First-principles data

Crystal & Symmetry & Functional & Result \\
\hline
Pt$_2$PdIn & #123 & r²SCAN & In 5p PDOS per atom integrated over occupied states 2.0; centre of gravity of the occupied In 5p states with respect to the Fermi energy -4.32 eV \\
MnSnSbO$_6$ & #15 & r²SCAN+U & heat of formation -1.74 eV per atom \\